Computed values

Crystal  Case  Method  Remark  Change in conductivity effective mass on including SOC (pristine host, rigid-band model, same hole density) [%]
SiGe (F-43m) with Cd on 3.12% of the Ge sites (7.3×10²⁰ cm⁻³)  ordered alloy, periodic array of neutral dopants, at the undoped r2SCAN lattice  DFT (r2SCAN)  the same calculation in HSE06 missed its lab check  5
c-Ge (Fd-3m) containing 1.4×10²¹ Zn atoms per cm³ on lattice sites (3.12 at.%)  periodic array of neutral dopants, at the undoped r2SCAN lattice, conduction band edge taken at L  DFT (r2SCAN)  the same calculation in HSE06 missed its lab check  7